Computed values

| Compound | Symmetry | Case | Functional | Remark | Result |
|---|---|---|---|---|---|
| orthorhombic Zn₂SeS | Pmn2₁, no. 31 | - | DFT (PBEsol) | - | density 4.846 g/cm³; mean distance to the nearest neighbour 2.347 Å; lattice constant a 3.875 Å; lattice constant b 6.721 Å; lattice constant c 6.362 Å; mean distance from S to its 4 nearest neighbours 2.336 Å |
| WSeTe | - | two-dimensional structure, two monolayers stacked with a 180° twist, tellurium over hollow sites | PBE+D3(BJ) | - | lattice constant a 3.390 Å; mean distance to the nearest neighbour 2.603 Å; height between the outermost atoms 10.28 Å; spacing of the two layers' centres 6.766 Å |
| InGaS₂ | - | two-dimensional structure, bilayer, 180° twist, S on top of In | HSE06 hybrid DFT | - | calculated smallest direct gap 2.450 eV |
| Ta2Mo2CN | P2/m | - | SCAN | doubtful: it includes the strain energy of another functional's geometry | energy of formation -0.47 eV per atom |
| MoTe₂ | - | two-dimensional structure, two monolayers stacked with a 180° twist, tellurium over hollow sites | rev-vdW-DF2 | - | ionization potential 5.08 eV |
| PtPdGeSi | Pm | - | DFT (PBEsol) | - | mean distance from Pd to its 10 nearest neighbours 2.693 Å |
| CdCl₂ | - | two-dimensional structure, bilayer, 180° twist, Cl on top of Cd | r2SCAN+D3(BJ) | - | calculated band gap 4.45 eV |
| tetragonal SrCaH₄ | P4/nmm, no. 129 | 2/2 superlattice | DFT (PBEsol) | doubtful: the gap is so narrow that the bands may be crossed or inverted | calculated band gap 0.14 eV |